We ran rMS-RPBEl on the (110) surface plane of LaNiBi [F-43m, #216] (slab thickness = 7.0 Å) (remark: doubtful: it includes the strain energy of another functional's geometry) and found that its surface energy is 0.91 J/m2.
When the (110) surface plane of ordered RbMg₀.₅Cd₀.₅F₃ [Fm-3m, #225] (slab thickness = 11.9 Å) is calculated with hybrid DFT (HSE06), the surface energy is 0.78 J/m2.
We ran WC on the (001) surface plane of Ta₂W [I4/mmm, #139] (slab thickness = 9.8 Å) (remark: doubtful: it includes the strain energy of another functional's geometry) and found that its surface energy is 2.96 J/m2.
We ran PET-MAD-S 1.6 (machine-learned potential) on the (11-20) surface plane of LaPdP [P6₃/mmc, #194] (slab thickness = 4.2 Å) and found that its surface energy is 1.24 J/m2.
We ran DFT (r2SCAN) on the (010) surface of Pd4Ni2Ge2Si [Amm2] (5.4 Å film) and found that its surface energy is 1.67 J/m2.
We ran DFT (PBEsol) on the (110) surface plane of ZrSnS₄ [Imma, #74] (slab thickness = 5.1 Å) and found that its surface energy is 0.41 J/m2.
When the (110) surface plane of RhNiZn₂ [Fm-3m, #225] (slab thickness = 8.2 Å) is calculated with r2SCAN+rVV10 (remark: doubtful: it includes the strain energy of another functional's geometry), the surface energy is 2.08 J/m2.
When the (100) surface plane of LaScP [I4/mmm, #139] (slab thickness = 6.3 Å) is calculated with DFT (r2SCAN), the surface energy is 1.05 J/m2.
When the (100) surface plane of orthorhombic SrIrO₃ (slab thickness = 8.4 Å) is calculated with DFT (r2SCAN) (remark: doubtful: the cells may differ in a second way, such as a distortion that only some of them made, so their differences needn't come from the stated change), the surface energy is 1.36 J/m2.
We ran optB88-vdW on the (101) surface plane of Mg₂Au₃Bi [P4/mmm, #123] (slab thickness = 9.5 Å) (remark: doubtful: it includes the strain energy of another functional's geometry) and found that its surface energy is 1.04 J/m2.
We ran hybrid DFT (HSE06) on the (11-20) surface of KGdTe2 [R-3m] (8.9 Å film) (remark: doubtful: it includes the strain energy of another functional's geometry) and found that its surface energy is 0.46 J/m2.
When the (110) surface of Pd2CuAl3 [P4/mmm] (8.6 Å film) is calculated with TM (remark: doubtful: it includes the strain energy of another functional's geometry), the surface energy is 1.55 J/m2.
We ran hybrid DFT (HSE06) on the (110) surface plane of La₂O [P4/mmm, #123] (slab thickness = 5.1 Å) (remark: doubtful: it includes the strain energy of another functional's geometry) and found that its surface energy is 0.61 J/m2.
We ran DFT (r2SCAN) on the (11-20) surface plane of V₄AuCuC₂ [P-6m2, #187] (slab thickness = 5.8 Å) and found that its surface energy is 2.59 J/m2.
When the (010) surface of CdSbO2Cl [P21/m] (6.0 Å film) is calculated with DFT (r2SCAN), the surface energy is 0.54 J/m2.
We ran DFT (PBEsol) on the (100) surface plane of CrRu₃ [Imm2, #44] (slab thickness = 5.3 Å) and found that its surface energy is 3.53 J/m2.